## antipolar o-Hf<sub>0.5</sub>Zr<sub>0.5</sub>O<sub>2</sub> (001) film (Pbca, freestanding, 6 cation layers thick), indexed on a 10.0 × 5.2 × 5.1 Å cell, Hf and Zr in alternate planes, with 5 H2O taken up on each face per 53 Å² cell
r²SCAN+rVV10 results
remark: not checked against measurements; some molecules are loosely bound and turn easily; sensitive to the arrangement of H; the k-mesh can miss a band edge
average ionization potential of the two surfaces: 6.55 eV
electron affinity χ (two-surface average): 2.00 eV
theoretical energy band gap (counting any surface states): 4.56 eV